When ZnMg2O3 (P4/nmm, no. 129) (+3% [100] uniaxial strain) is calculated with DFT (PBEsol) (remark: without LO-TO splitting), the highest-frequency Γ mode without LO–TO splitting is 645 1/cm.